a mean-field microkinetic model on r²SCAN+rVV10//rev-vdW-DF2 (worse than guessing on published processes) gives thermal ALD of NiSi2 on Si-terminated NiSi2(111) from NiCp(NO), then SiH4 (doses: 10 Pa for 2 s then 100 Pa for 10 s, with 5 s purges) (remark: this model missed its lab check; growth from the precursor alone may be false; the model has no sink for the precursor's carbon, so any that stays limits growth; saturation is unsure, as dense layers rebuild the surface; no growth of NiSi2, with solid SiO2 favoured; that may be false, as this functional puts deposition too far uphill) a net growth per cycle of nickel at a deposition temperature of 300 °C of 0.00 atoms/nm², a net growth per cycle of silicon at a deposition temperature of 300 °C of 0.00 atoms/nm², a net growth per cycle of nickel at a deposition temperature of 400 °C of 0.011 atoms/nm² and a net growth per cycle of silicon at a deposition temperature of 400 °C of 0.022 atoms/nm².